crystal & space group & case & method & remark & ¹⁷O isotropic hyperfine coupling constant [MHz] & electron–nuclear dipolar coupling constant T for ¹⁷O (A∥ = A_iso + 2T) [MHz] \\
\hline
HfO2 & Pca21 & Al on Hf's site next to Si on Hf's site, charge 0, spin 1/2, about C1 symmetry, nucleus: O with 1 Si at 1.67 Å and 2 Hf at 2.22 to 2.33 Å, 2.67 Å from the atom with the most spin & r2SCAN on HSE06 geometries & a lower, rearranged state exists; the electron may be partly the host's own; in a test radical the isotropic part was over 25% off the all-electron value & -2.79 & -3.57 \\